kalsilite (AlKSiO4) [P6_3] by r2SCAN meta-GGA => electronic part of the relative permittivity at the r²SCAN level 2.36